DFT results

crystal, symmetry, system, measured, theory, remark, result
MoGeSi, I4mm, -, -, DFT-r2SCAN, doubtful, density of states within about 0.2 eV of the Fermi level 0.085 states/eV per atom
ordered Mg0.5Zn0.5O, R-3m, "(11-20) surface, 6.0 Å thick", -, DFT-PBEsol, -, electron affinity 3.85 eV
ordered BiSbS1.5Te1.5, -, "Ge dopant on a Sb site (Ge(Sb)) (site 1 of 2) in a sheet, 1 out of 4", -, PET-OMat-S (machine-learned potential), -, substitution energy 0.36 eV
Al3PAs2, P3m1, "neutral P vacancy defect (Vac(P)), 24-atom supercell under +1.2% (0001) biaxial strain ({111} of the parent cubic lattice)", -, PBE+D3, "doubtful: the moment doesn't fit the electron count, so bands are partly filled on this k-mesh", net spin moment of the cell 0.777 μB; largest spin moment on one atom 0.152 μB
SnSi2Ge3, P3m1, "neutral Ge vacancy defect (Vac(Ge)) (next to 4 Si), 24-atom supercell, referenced to the pure elements", -, optB88-vdW, doubtful: it includes the strain energy of another functional's geometry, formation energy 2.10 eV
BaSrZrTiO6, F-43m, -, -, PBEsol+U, -, volume 13.2 Å³ per atom
hcp Cu, -, "(10-10) surface, 6.6 Å thick", Cu (Fm-3m): mean surface energy 1.72 J/m² (at melting point), DFT (LDA), doubtful: it includes the strain energy of another functional's geometry, surface energy 1.81 J/m²
platinum nickel silicide PtNiSi, F-43m, -, -, DFT (LDA), -, density of states within about 0.2 eV of the Fermi level 0.505 states/eV per atom; mean Fermi velocity 5.669 10⁵ m/s
Nb-Mo compound NbMo5, P2/m, -, -, PET-MAD-S 1.6 (machine-learned potential), -, bulk modulus 170 GPa
Lu-Ir-Cu-Zn compound Lu4IrCuZn2, R-3m, -, -, SevenNet-l3i5 (machine-learned potential), without LO-TO splitting, highest zone-center phonon 126 cm⁻¹
aluminum arsenide AlAs, -, "(110) surface, 12.2 Å thick", AlAs (F-43m): electron affinity 3.5 eV (approximate value), LAK, -, electron affinity 4.07 eV
ordered InTe0.5Se0.5, P4/mmm, -, -, DFT-PBE, -, formation energy -0.34 eV per atom
magnesium oxide MgO, -, "(110) surface, 10.5 Å thick", MgO (Fm-3m): ionisation energy 6.7 eV (MIES), PBEsol+D3(BJ), -, ionization energy 4.36 eV
Si3CGe2, Cm, "B dopant on a C site (B(C)) (site 2 of 2), B doping level: 8.33%", -, DFT-r2SCAN, -, density of states within about 0.4 eV of the Fermi level 0.081 states/eV per atom
theta-Al2Cu, I4/mcm, "(101) surface, 3.8 Å film", -, DFT (LDA), -, density of states within about 0.2 eV of the Fermi level 0.509 states/eV per atom
Zr3GeO8, I-42m, "Y substituting for Zr (8-fold site), 1 in 6", -, DFT-PBEsol, -, substitution energy 2.13 eV
Ge3Si, Pmn21, -, -, GFN1-xTB (tight binding), -, theoretical gap between filled and empty levels 0.135 eV
Al-Cu compound AlCu, C2/m, -, -, DFT-PBE, doubtful, density of states within about 0.4 eV of the Fermi level 0.336 states/eV per atom
LaRhSi3, I4mm, "(100) surface, 6.4 Å film", -, optB88-vdW, -, work function 4.10 eV
L10 NiFe, -, "neutral Ni vacancy defect (Vac(Ni)), in the nickel-rich limit, using a cell of 32 atoms", -, MACE-MPA-0 (machine-learned potential), -, formation energy 1.94 eV
Ge2Sb2Se2Te3, Cm, -, -, DFT-PBE, doubtful, theoretical band gap 0.26 eV
ordered Cd0.25Zn0.75S0.75Se0.25, Cm, -, -, r²SCANh+D4, -, theoretical widest gap near the Fermi level 2.660 eV; theoretical gap between filled and empty levels 2.660 eV
ordered Si0.125Ge0.875, Cmm2, "neutral Si on the Ge site (Si(Ge)) (site 2 of 4), Si-rich chemical potentials, 32 atoms per supercell, biaxial ε∥ = -1% in (110)", -, DFT-PBEsol, -, formation energy 0.05 eV
manganese cobalt sulfide MnCoS2, R-3m, "(11-20) surface, 5.3 Å thick", -, DFT-PBEsol, -, density of states within about 0.2 eV of the Fermi level 0.725 states/eV per atom; spin polarisation near the Fermi level -51.54 %; largest spin moment on one atom 3.939 μB